Crystal & Space group & System & Theory & Remark & Electron affinity [eV] \\
\hline
In$_4$CdP$_4$Se (11$\bar{2}$0) surface & R3m & 8.4 Å thin film & mBEEF & - & 4.10 \\
PbS2 & Pa-3 & (110) surface, 9.7 Å film & HSE12 & - & 2.89 \\
SnIn$_2$O$_5$ (001) surface & Cmcm & 15.7 Å thin film & r2SCAN+rVV10 & - & 5.19 \\
RhSbS$_3$ & P2$_1$/m & 2D form, 1 ML & r2SCAN+D3(BJ) & - & 4.74 \\
ordered AgGaS$_{0.5}$Se$_{1.5}$ (100) surface & C2 & 5.4 Å thin film & r2SCAN+D3(BJ) & - & 4.48 \\
PbTe$_2$ (001) surface & Pa$\bar{3}$ & 15.3 Å thin film & r2SCAN+rVV10 & - & 3.76 \\
orthorhombic InYO$_3$ (001) surface & - & 5.5 Å thin film & GGA-PBEsol & - & 3.96 \\
GeSSe & P2$_1$/c & 2D form, 2-layer-thick film & r2SCAN+rVV10 & - & 3.88 \\
GeSe & - & 2D form & DFT-LDA & doubtful & 3.72 \\
GaZnCuSe$_3$ (010) surface & Cm & 5.9 Å thin film & r²SCAN & - & 4.09 \\
PdF$_4$ & Cmce & 2D form, 2-layer-thick film & HSE06+D3(BJ) & doubtful & 9.87 \\
Cd$_2$PbSTe$_2$ (11$\bar{2}$0) surface & P3m1 & 11.7 Å thin film & GGA-PBEsol & - & 3.52 \\